First-principles data

cubic GaP, Ga-site Si (Si(Ga)), most stable configuration of each charge state by r2SCAN meta-GGA (remark: not checked against measurements) -> diagonal component of the isotropic elastic dipole tensor, P11 = P22 = P33 (charge state +1, EF at VBM, positive for lattice expansion) -1.4 eV
B1 MgO, Mg-site Co (Co(Mg)), most stable configuration of each charge state by HSEsol (remark: the spin is unsure; not checked against measurements) -> diagonal component of the isotropic elastic dipole tensor, P11 = P22 = P33 (charge state +1, EF at VBM, positive for lattice expansion) -4.3 eV
zinc-blende InP [F-43m], Ge on P's site, in its lowest form at each charge by r2SCAN meta-GGA -> diagonal component of the isotropic elastic dipole tensor, P11 = P22 = P33 (charge state -1, EF at VBM, positive for lattice expansion) 2.8 eV
diamond cubic Si, Na interstitial (Na(i)), most stable configuration of each charge state by HSE06 hybrid DFT -> diagonal component of the isotropic elastic dipole tensor, P11 = P22 = P33 (charge state +1, EF at VBM, positive for lattice expansion) 8.9 eV
C [Fd-3m], interstitial He, in the lowest form on its migration path by HSE06 hybrid DFT (remark: the same calculation in r2SCAN missed its lab check) -> one third of the trace of the isotropic elastic dipole tensor, Tr(P)/3, in the 0 charge state (positive if the defect expands the lattice) 12.0 eV
B2 NiAl [Pm-3m], Pd on Ni's site by DFT (PBEsol) (remark: not checked against measurements) -> elastic dipole P, with Pij = P δij (positive for expansion of the host) 5.6 eV
zinc-blende SiGe [F-43m], Se on Si's site, an ordered alloy, in its lowest form at each charge by DD-r²SCAN (remark: not checked against measurements) -> diagonal component of the isotropic elastic dipole tensor, P11 = P22 = P33 (charge state +2, EF at VBM, positive for lattice expansion) 5.2 eV
Mo [Im-3m, cubic], substitutional Zn impurity (Zn(Mo)) by DFT (PBEsol) (remark: this method missed its lab check) -> elastic dipole P, with Pij = P δij (positive for expansion of the host) -3.0 eV
Rh [Fm-3m], Pd on Rh's site by DFT (PBEsol) (remark: this method missed its lab check) -> elastic dipole P, with Pij = P δij (positive for expansion of the host) 1.9 eV
alpha-Ge, substitutional Mg impurity (Mg(Ge)), most stable configuration of each charge state by HSE06 hybrid DFT -> diagonal component of the isotropic elastic dipole tensor, P11 = P22 = P33 (charge state -2, EF at VBM, positive for lattice expansion) 5.7 eV
bcc W, substitutional Ge impurity (Ge(W)) by r2SCAN meta-GGA (remark: the same calculation in PBEsol missed its lab check) -> elastic dipole P, with Pij = P δij (positive for expansion of the host) -2.7 eV
zincblende AlAs [F-43m, cubic], Al-site Si adjacent to the H interstitial (Si(Al)–H(i)), most stable configuration of each charge state by DD-r²SCAN (remark: not checked against measurements) -> one third of the trace of the isotropic elastic dipole tensor, Tr(P)/3, in the 0 charge state (positive if the defect expands the lattice) -0.9 eV